Computed values

compound, space group, functional, remark, minimum interatomic distance [Å]
O₇Y₂Zr₂, C2/m, HSE, -, 1.947
FFeO₃Te, P2₁/c, HSE, not the ground state, 1.872